Crystal & Case & Theory & Remark & Result \\
\hline
tellurantimony (antimony telluride) & Ti$_{\mathrm{Sb}}$ center & HSE06 & - & distance from the Ti atom to its nearest neighbour, Te (charge 0) 2.86 Å; displacement of the Ti atom from the lattice site (charge 0) 0.23 Å \\
monoclinic arsenic telluride & Ti$_{\mathrm{i}}$ center & HSE06 & this charge state isn't settled & distance from the Ti atom to its nearest neighbour, Te (charge +4) 2.61 Å; distance from the Ti atom to its nearest neighbour, As (charge 0) 2.63 Å; distance from the Ti atom to its nearest neighbour, Te (charge -4) 2.59 Å \\